DFT results

| crystal | case | method | remark | shortest Co–Si bond length [Å] | longest Co–Si bond length [Å] | distance from surface Co to the bonded Si atom of the adsorbate [Å] |
|---|---|---|---|---|---|---|
| pristine CoSi2(111) terminated by a complete Si–Co–Si triple layer | surface Co atom (bonded to 7 Si, and to Si of the adsorbate; 0.4 Å below the adsorbate-free surface's top heavy atom) beside reacted SiMeCl3 (split into CH3Cl2Si (on Co and Si) and Cl (on Co and Si)), coverage = 0.91/nm2 | r2SCAN+rVV10 | other products may be lower | 2.24 | 2.51 | 2.23 |